First-principles data

CrFe2Ru (P4mm)
functional: PET-OMat-S (machine-learned potential)
remark: not the ground state
enthalpy of formation: 0.1 eV per atom